Simulation summary

## VC10N2H8F3 (space group I222)
r2SCAN+rVV10 results
number of electrons in occupied 2p states per C atom: 2.6
DOS-weighted average of E − E_VBM over occupied C 2p states: -6.05 eV
number of electrons in occupied 2p states per F atom: 5.6
DOS-weighted average of E − E_VBM over occupied F 2p states: -5.11 eV

## Ca1 O6 P2 Tl2 (space group R-3m)
r2SCAN results
number of electrons in occupied 6s states per Tl atom: 1.9
DOS-weighted average of E − E_VBM over occupied Tl 6s states: -3.05 eV
number of electrons in occupied 6p states per Tl atom: 0.5
DOS-weighted average of E − E_VBM over occupied Tl 6p states: -3.22 eV
number of electrons in occupied 3p states per P atom: 1.5
DOS-weighted average of E − E_VBM over occupied P 3p states: -5.46 eV

## As1 Sb1 Sc4 Se2 (space group P2/m)
r2SCAN results
number of electrons in occupied 3d states per Sc atom: 1.9
occupied Sc 3d band centre relative to EF: -3.09 eV
number of electrons in occupied 5s states per Sb atom: 1.6
occupied Sb 5s band centre relative to EF: -10.12 eV
number of electrons in occupied 5p states per Sb atom: 4.0
occupied Sb 5p band centre relative to EF: -3.11 eV

## RbCuSb2Cl8 (space group P-1)
r2SCAN+rVV10 results
number of electrons in occupied 5p states per Sb atom: 2.0
number of electrons in occupied 3p states per Cl atom: 5.5
DOS-weighted average of E − E_VBM over occupied Cl 3p states: -3.44 eV